Simulation summary

An O atom (in C10H14InO4; bonded to C and In; one of 4 alike) of the adsorbed product of the step O-H* + In(acac)3 → O-In(acac)2* + Hacac on hydroxylated (0001) slab of wurtzite ZnO (bridging OH: 5.6 nm⁻²) (surface coverage 0.92 nm⁻²) was studied in r2SCAN ΔSCF on r2SCAN+rVV10 geometries (remark: its lab check passed, but had no case like this; the slab has an unscreened polarization field; the product may have lower forms), where its final-state (screening) part of the O 1s shift (relative to the substrate's own line) equals 0.98 eV.